DFT results

compound, case, method, remark, result
monoclinic (P21/c) ZrO2 with Sr on 6.25% of the cation sites and Ta on 12.5% of the cation sites, "stress-free, one quasi-random Zr26Ta4Sr2O64 cell", r²SCAN+rVV10, not checked against measurements, mean optical permittivity 4.91
diamond cubic Si, "substitutional Cr impurity, neutral, 2 unpaired electrons", HSE06 (partly with r²SCAN force constants) + T-matrix, "not checked against measurements; leaves out scattering by the defect's spin or reorientation; from a small supercell, whose images affect the defect strongly", "lowest resonant phonon-scattering frequency (sharp or broad, from the scattering phase shifts) 2.6 THz"
tetragonal BaO3Ti, "Br-on-O substitution, on the 1b site with 2 Ti neighbours at a mean 2.05 Å", r²SCAN, the perfect host is probably unstable at 0 K, "distance from the Br atom to its nearest neighbour, Ti (charge +1) 2.42 Å; displacement of the Br atom from the lattice site (charge +1) 0.06 Å"
loss of F from Al(N(CH3)2)2F* to form Al(N(CH3)2)2* + F* on the RuAl(110) facet with a mixed aluminum–ruthenium top layer, -, r²SCAN+rVV10//rev-vdW-DF2, this method puts whole depositions too far uphill; the slab's lower magnetic state isn't used, reaction energy (each species adsorbed separately) 1.23 eV